Calculated properties

1. Na2ErWO4(PO4) (Ibca): DFT-r2SCAN O 2p electron count per atom (filled states) 4.9, mean energy of the filled oxygen 2p states measured from the valence band edge -1.90 eV
2. Bi₂MgTe₄ (#166): r2SCAN + SOC r2SCAN+SOC band gap 0.23 eV